Calculated properties

According to PBEsol ΔSCF on r2SCAN+rVV10 geometries, an O atom (bonded to H and C, and to Si of the surface) of intact adsorbed CF3COOH on adsorbate-free CoSi₂(111) cut to expose an intact Si-Co-Si sandwich layer (adsorbed at an areal density of 0.91/nm²) (remark: its lab check passed, but had no case like this; at best metastable, as a reacted form is lower) has a core-level O 1s binding energy (from the Fermi level, calibrated to one measured line) of 533.66 eV.

At the RPBE ΔSCF on r2SCAN+rVV10 geometries level, an O atom (bonded to S, and to Ru of the surface) of intact adsorbed MeSO3H on (2×2)-O_hcp/Ru(0001) at θ_O = 0.25 (adsorbed at an areal density of 0.99/nm²) (remark: its lab check passed, but had no case like this; at best metastable, as a reacted form is lower) shows a core-level O 1s binding energy (from the Fermi level, calibrated to one measured line) of 531.97 eV.

At the r2SCAN ΔSCF on r2SCAN+rVV10 geometries level, an O atom (bonded to C and Hf; accepting an H bond from O; one of 3 alike) of intact adsorbed Hf(OMe)4 on surface-hydroxylated (0001) α-Al₂O₃ (areal density of bridging OH = 15.3 nm⁻²) (adsorbed at an areal density of 0.73/nm²) (remark: its lab check passed, but had no case like this) shows a core-level O 1s binding energy (from the vacuum level of the adsorbate-free surface, calibrated to one measured line) of 535.08 eV, a core-level O 1s binding-energy shift (relative to the substrate's own line) of 0.84 eV, an initial-state part of the O 1s shift (relative to the substrate's own line) of 0.59 eV and a final-state (screening) part of the O 1s shift (relative to the substrate's own line) of 0.25 eV.

At the r2SCAN ΔSCF on r2SCAN+rVV10 geometries level, a surface O atom (bonded to 2 Zr, and to Hf of the adsorbate; 0.3 Å below the adsorbate-free surface's top heavy atom) beside the adsorbed product of the step O-H* + HfCl4 → O-HfCl3* + HCl on hydroxylated m-ZrO₂(1̄11) at a bridging OH coverage of 4.5 nm⁻² (adsorbed at an areal density of 0.75/nm²) (remark: its lab check passed, but had no case like this; the product may have lower forms) shows a core-level O 1s binding energy (from the vacuum level of the adsorbate-free surface, calibrated to one measured line) of 534.39 eV, a core-level O 1s binding-energy shift (relative to the substrate's own line) of -0.27 eV, an initial-state part of the O 1s shift (relative to the substrate's own line) of -0.29 eV and a final-state (screening) part of the O 1s shift (relative to the substrate's own line) of 0.02 eV.

According to HSE06 ΔSCF on r2SCAN+rVV10 geometries, a surface O atom (bonded to Si, and to Mg of the adsorbate; 0.3 Å below the adsorbate-free surface's top heavy atom) beside the adsorbed product of the step O-Mg(C5H5)* + NH3 → O-Mg(NH2)* + CpH (earlier: MgCp2 binds at O-H and loses Cp as CpH) on OH-terminated α-cristobalite SiO₂(101) bearing 4.9 single Si–OH groups per square nanometer (adsorbed at an areal density of 0.61/nm²) (remark: its lab check passed, but had no case like this; the product may have lower forms) has a core-level O 1s binding energy (from the vacuum level of the adsorbate-free surface, calibrated to one measured line) of 536.31 eV and a core-level O 1s binding-energy shift (relative to the substrate's own line) of -1.64 eV.

According to HSE06 ΔSCF on r2SCAN+rVV10 geometries, an O atom (in CH3O3S; bonded to S, and to In of the surface; one of 3 alike) of the adsorbed product of the step OH* + MeSO3H → O3SMe* + H2O on OH-terminated bixbyite In₂O₃(111) with a bridging OH density of 3.4 nm⁻² (adsorbed at an areal density of 0.56/nm²) (remark: its lab check passed, but had no case like this; the product may have lower forms) has a core-level O 1s binding energy (from the vacuum level of the adsorbate-free surface, calibrated to one measured line) of 536.85 eV and a core-level O 1s binding-energy shift (relative to the substrate's own line) of 3.02 eV.

According to r2SCAN ΔSCF on r2SCAN+rVV10 geometries, an O atom (in C3H6O2; bonded to C, and to Si of the surface) of reacted EtCOOH (inserted into a surface Si-Si bond) on H/Si(100)-(2×1) (1 ML, one H per dimer atom) (adsorbed at an areal density of 0.85/nm²) (remark: other products may be lower) has a core-level O 1s binding energy (from the vacuum level of the adsorbate-free surface, calibrated to one measured line) of 536.37 eV.

At the PBEsol ΔSCF on r2SCAN+rVV10 geometries level, an O atom (in C3H5O2; bonded to C, and to Hf of the surface; one of 2 alike) of reacted EtCOOH (split into C3H5O2 (on Hf) and H (on O)) on HfO₂(1̄11) (monoclinic, hydroxylated, 2.3 terminal OH nm⁻² + 2.3 bridging OH nm⁻²) (adsorbed at an areal density of 0.76/nm²) (remark: its lab check passed, but had no case like this; other products may be lower) shows a core-level O 1s binding energy (from the vacuum level of the adsorbate-free surface, calibrated to one measured line) of 537.14 eV and a core-level O 1s binding-energy shift (relative to the substrate's own line) of 1.79 eV.

According to r2SCAN ΔSCF on r2SCAN+rVV10 geometries, a surface O atom (bonded to Ti, and to Zn of the adsorbate; accepting an H bond from O; 0.1 Å below the adsorbate-free surface's top heavy atom) beside the adsorbed product of the step O-H* + ZnEt2 → O-ZnEt* + C2H6 on hydroxylated anatase TiO2(001), with 4.7 terminal OH per nm² (coverage 0.78 per nm²) (remark: its lab check passed, but had no case like this; the real surface's full reconstruction is left out; the product may have lower forms) has a core-level O 1s binding energy (from the vacuum level of the adsorbate-free surface, calibrated to one measured line) of 535.65 eV, a core-level O 1s binding-energy shift (relative to the substrate's own line) of 0.00 eV, an initial-state part of the O 1s shift (relative to the substrate's own line) of -0.37 eV and a final-state (screening) part of the O 1s shift (relative to the substrate's own line) of 0.37 eV.

According to r2SCAN ΔSCF, an O atom (bonded to 3 Hf at 2.00 to 2.13 Å; 2.4 Å from the defect's centre; 4.1 Å into the amorphous HfO2 from the electrode's outer plane) at interstitial O (2.2 Å into the amorphous HfO2 from the electrode's outer plane) in a stack of amorphous HfO₂ film with TaN(001) top and bottom electrodes and 4.8 × 10¹⁴ cm⁻² of extra oxygen (remark: atoms' shifts narrowly missed their lab check; one small model of the interface; the stack has a lower, rebuilt form; the oxide's binding energies are probably too high) has a core-level O 1s binding energy (from the Fermi level, calibrated to one measured line) of 531.15 eV.

According to PBEsol ΔSCF on r2SCAN+rVV10 geometries, a surface O atom (bonded to H and 2 Zn; donating an H bond to O; 0.1 Å above the adsorbate-free surface's top heavy atom) beside the adsorbed product of the step O-H* + Hf(NMe2)4 → O-Hf(NMe2)3* + HNMe2 on hydroxylated (0001) surface of wurtzite ZnO with 5.6 bridging OH groups per nm² (adsorbed at an areal density of 0.92/nm²) (remark: its lab check passed, but had no case like this; the slab has an unscreened polarization field; the slab's own field lowers the top's lines by roughly 0.2 eV against the substrate's; the product may have lower forms) has a core-level O 1s binding energy (from the vacuum level of the adsorbate-free surface, calibrated to one measured line) of 533.83 eV and a core-level O 1s binding-energy shift (relative to the substrate's own line) of 0.30 eV.

According to PBEsol ΔSCF on r2SCAN+rVV10 geometries, an O atom (in OH; bonded to H, and to 3 Mo of the surface; one of 2 alike) of reacted H2O2 (split into 2 × OH (on Mo)) on clean Mo(110) (adsorbed at an areal density of 0.89/nm²) (remark: other products may be lower) has a core-level O 1s binding energy (from the Fermi level, calibrated to one measured line) of 532.50 eV.